According to PBEsol, Hf2Co3Al (space group Cmmm) has a polycrystalline longitudinal sound velocity of 4.942 km/s, a speed of sound (shear waves, polycrystal) of 2.598 km/s and a ΘD (elastic) of 358.8 K.

At the PBEsol level, MgZn₂CdTeSSe₂ (space group Pm, No. 6) shows a polycrystalline longitudinal sound velocity of 4.105 km/s, a speed of sound (shear waves, polycrystal) of 2.037 km/s and a ΘD (elastic) of 232.2 K.

According to MACE-MPA-0 (machine-learned potential), the Zr-Ga compound Zr₃Ga (space group Pm-3n, No. 223) has a polycrystalline longitudinal sound velocity of 4.870 km/s, a speed of sound (shear waves, polycrystal) of 2.676 km/s and a ΘD (elastic) of 325.8 K.

At the PBEsol level, AlGaB₂Sb₃As (space group Pm, No. 6) shows a polycrystalline longitudinal sound velocity of 5.079 km/s, a speed of sound (shear waves, polycrystal) of 2.986 km/s and a ΘD (elastic) of 353.7 K.